DFT results

PBE+D3(BJ) gives bismuth tellurochloride (BiTeCl) (space group No. 186) (-0.8% (0001) biaxial strain) (remark: without LO-TO splitting) a highest phonon wavenumber at q = 0 (without LO–TO splitting) of 197 cm^-1.
MACE-MPA-0+D3(BJ) (machine-learned potential) predicts that 3R-gallium selenide (-0.75% (0001) biaxial strain) (remark: without LO-TO splitting) has a highest phonon wavenumber at q = 0 (without LO–TO splitting) of 296 cm^-1. Experiment gives unstrained GaSe (γ, R3m) a highest zone-centre phonon of 307.4 cm⁻¹ (single crystal, 298 K, A1 mode, Raman scattering).
PET-OMat-S+D3(BJ) (machine-learned potential) predicts that In₄AlP₃Sb₂ (space group No. 8) has an average volume per atom of 27.6 Å^3/atom.
PBE gives SnGeSe₄ (space group No. 82) (biaxially strained by +1.5% in the (001) plane, cell otherwise fixed) a me* of 0.30 m_0.